DFT results

BEEF-vdW gives the V(Ba)⁰ defect (4-fold site) in Ba₂Ag (P31m, #157) (27-atom cell, Ba-rich) (remark: doubtful: it includes the strain energy of another functional's geometry) a formation enthalpy of 0.3 eV.
OFR2 gives the V(N)⁰ defect (site 4 of 5) in Hf₈CN₇ (P2/m, #10) (32-atom cell, from the pure elements) (remark: doubtful: it includes the strain energy of another functional's geometry) a formation enthalpy of 3.8 eV.
HSE06 gives the V(C)⁰ defect (next to 5 Hf and 1 Zr) in HfZrCN (P4mm, #99) (48-atom cell, from the pure elements) (remark: doubtful: it includes the strain energy of another functional's geometry) a formation enthalpy of 1.9 eV.
r2SCAN-L predicts that the Y(Pd)⁰ defect (next to 4 Ca and 8 Pd) in CaYPd₆ (P4/mmm, #123) (32-atom cell, from the pure elements) (remark: doubtful: it includes the strain energy of another functional's geometry) has a formation enthalpy of -0.6 eV.
PBEsol predicts that the As(In)⁰ defect (site 2 of 3) in In₃Ga₃AlAs₇ (P1, #1) (28-atom cell, from the pure elements) has a formation enthalpy of 1.6 eV.
TM gives the v(Hf)⁰ defect (site 1 of 2) in VHfTaC₃ (P3m1, #156) (48-atom cell, from the pure elements) (remark: doubtful: it includes the strain energy of another functional's geometry) a formation enthalpy of 6.8 eV.
PET-MAD-S 1.6 (machine-learned potential) gives the Arᵢ⁰ defect in LiRhSe₂ (P3̄m1, #164) (36-atom cell, from the pure elements) a formation enthalpy of 4.6 eV.
BEEF-vdW gives the V(Ge)⁰ defect (5-fold site) in ordered SrMg₂Sn₀.₅Ge₁.₅ (P4̄m2, #115) (30-atom cell, from the pure elements) (remark: doubtful: it includes the strain energy of another functional's geometry) a formation enthalpy of 2.0 eV.
PBEsol gives the V(Nb)⁰ defect (site 3 of 4) in Nb₇Mo (P4/mmm, #123) (32-atom cell, Nb-rich) a formation enthalpy of 2.9 eV.
HSE06 predicts that a neutral La vacancy in La2Cr2CSi2 (I4/mmm) (35-atom cell, from the pure elements) (remark: doubtful: it includes the strain energy of another functional's geometry) has a formation enthalpy of 3.2 eV.
MS-B86bl predicts that the Zr(Hf)⁰ defect in HfZrCS (R3m, #160) (28-atom cell, from the pure elements) (remark: doubtful: it includes the strain energy of another functional's geometry) has a formation enthalpy of -0.1 eV.
MS-PBEl predicts that the V(Au)⁰ defect in Pd₅AuIn₃ (P6₃/mcm, #193) (36-atom cell, from the pure elements) (remark: doubtful: it includes the strain energy of another functional's geometry) has a formation enthalpy of 1.0 eV.